{"formula": "wurtzite AlN", "sg": "P63mc", "case": "B on Al's site next to a vacancy of Al, charge -1, spin 1, about C1 symmetry", "xc": "PBEsol on HSE06 geometries", "net spin on all the Al atoms [electrons]": 0.05, "net spin on all the B atoms [electrons]": -0.01, "net spin on all the N atoms [electrons]": 1.96}
{"formula": "theta-alumina", "case": "Ga_{Al}–V_{O} complex, charge: -1 e, spin: 1/2, sites: Al (CN = 4, mean d(Al–O) = 1.77 Å) and O (CN = 3, mean d(O–Al) = 1.79 Å), approx. symmetry: C1", "xc": "r²SCAN on HSE06 geometries", "net spin on all the Al atoms [electrons]": 0.51, "net spin on all the Ga atoms [electrons]": 0.16, "net spin on all the O atoms [electrons]": 0.33}
{"formula": "HfZrO4 (HZO)", "sg": "Pc", "case": "Al_{Zr}–Y_{Zr} complex, polar orthorhombic polymorph, (001) planes occupied alternately by hafnium and zirconium, defect with net charge -1, electron spin 1/2 and symmetry close to C1", "xc": "r²SCAN on HSE06 geometries", "remark": "this charge is never the stable one", "net spin on all the Al atoms [electrons]": -0.01, "net spin on all the Hf atoms [electrons]": -0.01, "net spin on all the O atoms [electrons]": 1.02, "net spin on all the Y atoms [electrons]": 0.00, "net spin on all the Zr atoms [electrons]": 0.00}